First-principles data

| compound | space group | case | method | remark | result |
|---|---|---|---|---|---|
| Mg2CdCuZn4O8 | Pm | - | SevenNet-0 (machine-learned potential) | - | cell volume per atom 12.8 A^3/atom |
| GeSi2N4 | P21/m | (010) surface, 7.4 Å film | DFT-HSE06 | - | computed band-gap energy 2.20 eV |
| 3R-tantalum diselenide | - | two-dimensional crystal, 2 ML | PBE+D3(BJ) | - | near-Fermi-level density of states (DOS, window half-width ≈ 0.2 eV) 0.787 states/eV per atom |
| hexagonal close-packed cadmium metal | - | In at a substitutional site (In_Cd), site fraction 1/36 | WC | doubtful: it includes the strain energy of another functional's geometry | ΔE_sub 0.31 eV |
| gallium(II) telluride | - | neutral Te-on-Ga antisite defect (Te_Ga) (site 2 of 3) in a sheet, 36-atom simulation cell | DFT-PBE | - | net spin magnetisation per cell 1 μB; largest local spin magnetic moment μ_spin 0.373 μB |
| InGaSe2 | P3m1 | two-dimensional crystal, 4 ML | optB86b-vdW | - | computed band-gap energy 0.55 eV |
| In2Al5 (11-20) | R-3m | t_film = 7.7 Å | DFT-PBE | - | work function Φ 3.85 eV |
| Al3InP4 | P-43m | - | PBE+D3(BJ) | doubtful: it includes the strain energy of another functional's geometry | AlP–InP mixing energy (F-43m endmembers as reference) 10.96 meV/atom |